First-principles data

nickel monosilicide (NiSi) (Pnma, no. 62), self-supporting film (orientation (010), thickness 2.34 nm), 14-layer slab by RPBE on rescaled r²SCAN geometries (remark: not checked against measurements) => E − E_bulk per atom at 0 K 0.107 eV/atom, energy relative to bulk, normalised to the nominal surface area (T = 0 K) 1.64 J/m2
nickel monoaluminide (NiAl) (Pm-3m, no. 221), self-supporting film (orientation (111), thickness 3.06 nm), 37-layer slab, Al-terminated on both sides by r2SCAN (remark: not checked against measurements) => excess energy with respect to bulk at 0 K with metallic aluminum as the reference for surplus atoms 0.078 eV/atom, E_excess/A_nominal at 0 K (surplus atoms vs. metallic Al) 1.63 J/m2
iridium (Ir) (Fm-3m, no. 225), self-supporting film (orientation (110), thickness 0.41 nm), 3-layer slab by PBEsol on rescaled r²SCAN geometries (remark: not checked against measurements) => E − E_bulk per atom at 0 K 1.433 eV/atom, energy relative to bulk, normalised to the nominal surface area (T = 0 K) 3.32 J/m2
cobalt aluminide (CoAl) (Pm-3m, no. 221), self-supporting film (orientation (110), thickness 1.8 nm), 9-layer slab by RPBE on rescaled PBEsol geometries (remark: not checked against measurements) => E − E_bulk per atom at 0 K 0.159 eV/atom, energy relative to bulk, normalised to the nominal surface area (T = 0 K) 1.96 J/m2
metallic rhodium (Rh) (Fm-3m, no. 225), isolated [110] nanowire with a diameter of 0.63 nm, made, 6 atoms per period by PBEsol on rescaled r²SCAN geometries (remark: not checked against measurements) => E − E_bulk per atom at 0 K 1.561 eV/atom, energy relative to bulk, normalised to the nominal surface area (T = 0 K) 2.88 J/m2
dimolybdenum nitride (Mo2N) (I41/amd, no. 141), self-supporting film (orientation (001), thickness 0.79 nm), 12-layer slab by r2SCAN (remark: not checked against measurements) => E − E_bulk per atom at 0 K 0.336 eV/atom, energy relative to bulk, normalised to the nominal surface area (T = 0 K) 1.78 J/m2
intermetallic PtAl (P213, no. 198), self-supporting film (orientation (100), thickness 0.49 nm), 4-atomic-layer slab, Al/Pt termination on both sides, each cut 0.92 Å above the adjacent Al/Pt layer by PBEsol on rescaled r²SCAN geometries (remark: not checked against measurements) => E − E_bulk per atom at 0 K 0.606 eV/atom, energy relative to bulk, normalised to the nominal surface area (T = 0 K) 1.64 J/m2
osmium (Os) (P63/mmc, no. 194), isolated [2-1-10] nanowire with a diameter of 0.44 nm, made, 3 atoms per period by RPBE on rescaled r²SCAN geometries (remark: not checked against measurements) => E − E_bulk per atom at 0 K 2.803 eV/atom, energy relative to bulk, normalised to the nominal surface area (T = 0 K) 3.48 J/m2
NbAs (I41md), free-standing 0.81 nm diameter [100] nanowire, 10 atoms per repeat, as Nb5As5 by PBEsol on rescaled r²SCAN geometries (remark: not checked against measurements) => E − E_bulk per atom at 0 K 0.936 eV/atom, energy relative to bulk, normalised to the nominal surface area (T = 0 K) 1.73 J/m2
molybdenum (Mo) (Im-3m, no. 229), self-supporting film (orientation (111), thickness 2.28 nm), 25-layer slab by PBEsol on rescaled r²SCAN geometries (remark: not checked against measurements) => E − E_bulk per atom at 0 K 0.284 eV/atom, energy relative to bulk, normalised to the nominal surface area (T = 0 K) 3.35 J/m2
molybdenum phosphide (MoP) (P-6m2, no. 187), self-supporting film (orientation (0001), thickness 4.93 nm), 31-layer slab, Mo-terminated on both sides by PBEsol on rescaled r²SCAN geometries (remark: not checked against measurements) => excess energy with respect to bulk at 0 K with metallic molybdenum as the reference for surplus atoms 0.126 eV/atom, E_excess/A_nominal at 0 K (surplus atoms vs. metallic Mo) 3.49 J/m2
niobium phosphide (NbP) (I41md, no. 109), self-supporting film (orientation (112), thickness 0.44 nm), 4 atomic planes, top and bottom surfaces differ, upper one terminated by Nb by PBEsol on rescaled r²SCAN geometries (remark: not checked against measurements) => E − E_bulk per atom at 0 K 0.971 eV/atom, energy relative to bulk, normalised to the nominal surface area (T = 0 K) 2.15 J/m2